## near-interface Si dangling bond with three Si back-bonds at Al2O3/Si(001), 0.9 Å into the Si from interface 1, the upper (001) face of Si against Al2O3, total charge 0, reaction: Si-H + HF → Si-F + H2
r2SCAN meta-GGA results
remark: one path at one site in one model; the bonds that change differ from those named; not checked against measurements
activation barrier in the forward direction: 1.80 eV
ETS − EFS: 1.84 eV
reaction energy: -0.04 eV

## free-standing (0001) film of 4 cation layers cut from layered hexagonal (P63/mmc) AlN, indexed on a 3.3 × 3.3 × 4.1 Å cell, bare
LDA on r2SCAN+rVV10 geometries results
remark: not checked against measurements
surface energy γ (mean of both faces): 1.11 J/m^2
total energy with respect to the bulk wurtzite structure (space group P63mc): 503.5 meV per cation
energy of the crystal that it was cut from relative to the bulk wurtzite (P63mc) phase: 177.8 meV per cation
magnitude of the vacuum-level offset between the two faces: 0.00 eV

## Al substituting for Mo at the (211) twin boundary in C11b MoSi2, most stable site, one solute atom per 0.85 nm²
r2SCAN meta-GGA results
distance between the aluminum solute and its closest silicon neighbor: 2.58 Å
distance between the aluminum solute and its closest molybdenum neighbor: 2.90 Å
atoms-in-molecules (AIM) charge of the Al solute atom: 1.77 e
aluminum solute atomic volume from Voronoi analysis: 15.8 Å3

## reaction Ru(dmbd)(CO)3(g) + 1/2 (CH3)3CNH2(g) → Ru(s) + 3/2 dmbd(g) + 3/2 CO2(g) + 1/2 HCN(g), dmbd: 2,3-dimethylbutadiene
optB88-vdW//rev-vdW-DF2 results
remark: this method missed its lab check, putting depositions too far uphill
electronic reaction energy ΔEr: 0.81 eV
Gibbs reaction energy at 200 °C, all gases at 1 bar each: -0.56 eV
Gibbs reaction energy at 300 °C, all gases at 1 bar each: -0.83 eV
Gibbs reaction energy at 400 °C, all gases at 1 bar each: -1.09 eV

## gaseous GaF3(NMe3)
PBE0-D3(BJ) results
R(Ga-F), central atom-ligand: 1.754 Å
R(Ga-N), central atom-ligand: 2.030 Å
intrinsic atomic orbital (IAO) charge of the central Ga atom: 1.43 e
net atomic charge of the central gallium atom by Bader partitioning: 2.04 e

## second intermediate in the aqueous cleavage of the Si-N bond of Si(NH2)3-NH2 (a cluster model of silicon nitride) by two HF, 3 further explicit waters, etchant at 1 mol/L, its parts already together, associative path; at this point: adduct
ωB97M-V/SMD//B3LYP-D4 results
Si-N WBO (bond to leaving group): 0.44
IAO atomic charge at the Si centre: 1.79 e
q_IAO(leaving N): -0.79 e
WBI of the newly formed Si–F bond: 0.50

## InP (F-43m) with C replacing 3.7% of the P atoms (7.3×10²⁰ cm⁻³), periodic array of neutral dopants, at the undoped r2SCAN+rVV10 lattice, no spin-orbit coupling
r2SCAN meta-GGA results
remark: not checked against measurements
number of free holes per dopant atom: 1

## perovskite SrTiO3:Ba (1 Ba_Sr per 4 f.u.), (110) film clamped to the lattice of SrRuO3, space group Pm
r2SCAN+rVV10 results
remark: not checked against measurements; functionals give different space groups; for one orientation of the dopants
fractional contribution of oxygen to the valence band edge: 0.99
fractional contribution of titanium to the conduction band edge: 0.93

## amorphous TiO2 surface with an OH density of 4.1 nm⁻², reaction [C2H3O2]* + MoCl5 → Cl* + [C2H3O2]MoCl4* at a full inhibitor layer of acetic acid (bound by AcOH + OH* → C2H3O2* + H2O; 4.1 per nm²), less one molecule per cell,, 1.46 nm² cell, gas at 10 Pa
transition-state theory on r2SCAN+rVV10 results
remark: not checked against measurements; an unconfirmed saddle; one patch of a glass that a learned potential made; other bonds change too; the product can fall back, so it assumes a further step that takes 1 s; with estimated vibrations
log10 of the site-normalised net rate (s⁻¹) at 250 °C, parallel reactions not considered: -10.0
log10 of the site-normalised net rate (s⁻¹) at 400 °C, parallel reactions not considered: -10.9
log10 of the site-normalised net rate (s⁻¹) at 550 °C, parallel reactions not considered: -11.5

## bixbyite In2O3 (Ia-3), Al on In's site next to C on O's site, charge +2, C1 symmetry, local vibrational mode: the 3rd highest of 7
PBEsol at r2SCAN's lattice results
remark: its lab check passed, but had no case like this; the structure may be metastable in r2SCAN
harmonic frequency ω: 793 cm⁻¹

## α-cristobalite SiO2(101) with 4.9 single silanols per nm², C atom (in C9H24N3Zr; bonded to 3 H and C; one of 3 alike) of the adsorbed product of the step O-H* + Zr(NEtMe)4 → O-Zr(NEtMe)3* + HNEtMe, coverage 0.61 per nm²
r2SCAN on r2SCAN+rVV10 geometries results
remark: the product may have lower forms
C Bader charge (ground state): 0.03 e
Bader atomic charge q(C) in the core-hole final state, hole charge counted: -1.13 e
increase in the adsorbate's Bader electron population with the core hole (an overestimate of the charge transfer): 0.08
max–min spread in initial-state C 1s chemical shifts among like atoms: 0.23 eV

## amorphous Ga-Zn oxide (Ga:Zn = 1:2), O atom (bonded to 1 Ga and 3 Zn; to 1 Ga and 2 Zn without the defect; 3.05 Å from the defect) at interstitial H (charge -1; as H on metal; nearest metals Zn at 1.6 Å, Zn at 1.7 Å, Zn at 2.9 Å, Ga at 3.0 Å and Zn at 3.2 Å)
r2SCAN meta-GGA results
remark: not checked against measurements; a learned potential made the glass; usually not the lowest form at this charge; without the cell's charged background, about 0.2 eV higher per unit of positive charge; with the core hole its sign may differ
O 1s binding energy shift in the initial-state approximation, relative to the O mean in the pristine film: 0.05 eV
initial-state O 1s core-level binding energy shift relative to the same atom in the defect-free structure: 0.18 eV

## orthorhombic antipolar HfO2 (space group No. 61, Pbca) containing cerium on 6.25% of its cation sites, clamped to the polar phase's (111) plane at 0% biaxial strain, in its own lowest orientation, one quasi-random Hf30Ce2O64 cell
r2SCAN meta-GGA results
remark: not checked against measurements
computed energy gap (counting any defect levels): 2.46 eV

## pristine Pt(111), dichlorobis(cyclopentadienyl)hafnium adsorbed, 1.07 nm² cell
transition-state theory on optB88-vdW//r2SCAN+rVV10 results
remark: not checked against measurements; a lower, reacted state exists; its electronic state is in doubt
Ea(molecular desorption, 250 °C) in the Arrhenius rate law: 1.24 eV
decadic logarithm of the molecular desorption rate constant in s⁻¹ at 150 °C: 3.3
decadic logarithm of the molecular desorption rate constant in s⁻¹ at 250 °C: 6.2
decadic logarithm of the molecular desorption rate constant in s⁻¹ at 350 °C: 8.1
decadic logarithm of the molecular desorption rate constant in s⁻¹ at 450 °C: 9.4

## a-Si3N4 with 4.3 NH2/nm² and 4.3 NH/nm², reaction N-H* + Ru(C6H6)(chd) → N-Ru(C6H6)(chd·H)* (Ru(C6H6)(chd) = (benzene)(1,3-cyclohexadiene)ruthenium) at a full inhibitor layer of acetic acid (bound by AcOH + NH2* → C2H3O2* + NH3; 4.3 per nm²), 1.16 nm² cell
r2SCAN+rVV10 results
remark: a spectator ligand has slipped on or left its metal; one patch of a glass that a learned potential made; the slab has a lower form
transition-state H–C distance (reacting atoms): 2.78 Å
transition-state Ru–N distance (reacting atoms): 2.08 Å
transition-state N–H distance (reacting atoms): 1.52 Å
transition-state Ru–C distance (reacting atoms): 2.18 Å

## the reaction AlHCl* → AlH* + Cl* on Al/Ir-terminated IrAl(110)
optB88-vdW//rev-vdW-DF2 results
remark: the same calculation in rev-vdW-DF2 missed its lab check; a bond is so stretched that an adsorbate may be little more than its pieces
forward barrier Ea,fwd, referenced to the adsorbed reactant: 1.03 eV

## a-InGaZnO4:H_i, 168-atom sample no. 7
HSE06 hybrid DFT results
remark: a learned potential made the glass; not checked against measurements; the RPA puts such levels lower in energy
level depth EC − ε(+1/-1) with each charge at its own most stable site (charge -1 limited to the hydride form): -0.85 eV
Ec − E(+1/-1), lowest-energy site for each charge state: -0.50 eV

## surface reaction CH3Cl_ads → CH3_ads + Cl_ads on NiSi(111), Ni/Si termination
harmonic transition-state theory on optB88-vdW//rev-vdW-DF2 results
remark: the same calculation in rev-vdW-DF2 missed its lab check on barriers
log10(kf/s⁻¹) at 200 °C: 9.2
log10(kf/s⁻¹) at 300 °C: 9.9
log10(kf/s⁻¹) at 400 °C: 10.4
log10 of the backward rate constant in site⁻¹ s⁻¹ at 300 °C and unit coverages: -11.5
log10 of the reaction probability per gas-surface collision at 300 °C: -1.4

## non-crystalline In-Ga oxide of metal composition In:Ga = 3:1, O atom (bonded to 3 In; 3.29 Å from the defect) at an O vacancy (charge 0; the missing O was bonded to 3 In and 1 Ga; nearest metals Ga at 1.6 Å, In at 1.9 Å, In at 2.4 Å, In at 2.5 Å and In at 3.7 Å)
r2SCAN meta-GGA results
remark: not checked against measurements; a learned potential made the glass; with the core hole its sign may differ
O 1s binding energy shift in the initial-state approximation, relative to the O mean in the pristine film: -0.03 eV
initial-state O 1s core-level binding energy shift relative to the same atom in the defect-free structure: 0.11 eV

## β-gallium(III) oxide, bismuth-for-gallium substitution (Bi(Ga)), charge 0, on the Ga site with 6 O at 1.94 to 2.07 Å, atom: Bi with 6 O at 2.22 to 2.37 Å, part of the defect
PBEsol ΔSCF on r2SCAN geometries results
remark: such values missed their lab check, which had only other elements; the frozen core may make Bi's shifts too large; less sure, as charge may have moved towards the hole
Bi 4f XPS chemical shift vs. Bi on the Ga site (q = +2): -1.87 eV

## vapor-phase ligand metathesis of Ti(CH3)Cl3 with SiH2Cl2 giving TiCl4 and SiH2ClCH3
r2SCAN-D4//ωB97X-D3(BJ) results
remark: not checked against measurements
enthalpic barrier at 298 K from infinitely separated reactants along the singlet reaction path: 98.0 kJ/mol

## an adlayer of atomic N on Co/Si-terminated CoSi2(110), 1.21 nm² cell
optB88-vdW//rev-vdW-DF2 results
remark: not checked against measurements; the surface itself rearranges; lies above a mixture of thinner and denser layers in rev-vdW-DF2
mean reaction energy per adsorbate for forming the adlayer from N2(g), at 7.4 nm⁻²: -0.39 eV

## transition state for gas-phase abstraction from AlH(CH3)2 by atomic hydrogen to give AlH(CH2)(CH3) and H2, doublet path
ωB97X-D3(BJ) results
length of the C-H bond being cleaved: 1.33 Å
C–H Mayer BO (bond being broken): 0.49
interatomic distance of the nascent H-H bond: 0.97 Å
forming-bond H-H bond order (Mayer): 0.46

## OH-terminated wz-CoO(0001), 5.7 bridge-bonded OH per nm², a model for cobalt's native oxide, inhibitor layer of 3-hexyne (bound by hexyne + H* → C6H11*), 1.40 nm² cell
rev-vdW-DF2//r2SCAN+rVV10 results
remark: r2SCAN+rVV10 missed its lab check on layers' densities and losses; this layer may not form; this method nearly closes the oxide's gap
full-layer coverage, until sites run out or further molecules gain over 0.5 eV less than the first: 2.8 molecules per nm²